hydroxylated α-cristobalite SiO2(101) with 4.9 single silanols per nm², reaction O-H* + RuCp2 → O-Ru(C5H5)* + CpH (first ligand exchange), surface cell area 1.63 nm² | r2SCAN+rVV10 | length of the newly formed Ru-O bond in the product 1.96 angstrom